| Crystal | Symmetry | Functional | Bulk modulus [GPa] |
|---|---|---|---|
| BaNi(PO4)2 | C2/m, monoclinic | r2SCAN+U | 79 |